transition-state theory on rev-vdW-DF2 on r²SCAN+rVV10 geometries run on single silicon atom on a pristine suspended graphene membrane (remark: not checked against measurements; bonds of the sheet break open; the atom probably desorbs more easily than it passes; assumes that the spin changes freely; rough, by a factor of ten or more; no tunnelling) finished: log10 k (k in s⁻¹) for crossing the sheet's penetration barrier at 25 °C, starting from the landing site = -95.7, log10 k (k in s⁻¹) for crossing the sheet's penetration barrier at 400 °C, starting from the landing site = -36.0
transition-state theory on HSE06-D3(BJ) on r²SCAN+rVV10 geometries run on one H atom on free-standing pristine monolayer 1H-MoS2 (remark: not checked against measurements; the atom probably desorbs more easily than it passes; rough, by a factor of ten or more; no tunnelling) finished: log10 k (k in s⁻¹) for crossing the sheet's penetration barrier at 25 °C, starting from the landing site = -2.5, log10 k (k in s⁻¹) for crossing the sheet's penetration barrier at 400 °C, starting from the landing site = 6.2
transition-state theory on rev-vdW-DF2 on r²SCAN+rVV10 geometries run on one H₂O molecule on suspended monolayer h-BN containing a four-atom pore of one N and its three neighbours, edged by 6 atoms each terminated with one H (remark: not checked against measurements; rough, by a factor of ten or more; no tunnelling) finished: log10 of the permeation rate per pore in s⁻¹ from the gas at 1 bar and 25 °C = -6.1, log10 of the permeation rate per pore in s⁻¹ from the gas at 1 bar and 400 °C = -0.2
transition-state theory on rev-vdW-DF2 on r²SCAN+rVV10 geometries run on one He atom on free-standing monolayer 1H-MoS2 with a vacancy of one Mo and all its six S neighbours (remark: not checked against measurements; the empty opening is metastable; rough, by a factor of ten or more; no tunnelling) finished: log10 of the permeation rate per pore in s⁻¹ from the gas at 1 bar and 25 °C = -0.6, log10 of the permeation rate per pore in s⁻¹ from the gas at 1 bar and 400 °C = 3.9